Simulation summary

Q: What does LDA give for hexagonal KCu$_{4}$In$_{6}$ [P$\bar{6}$m2, No. 187]?
A: The volume per atom is 19.4 Å³/atom.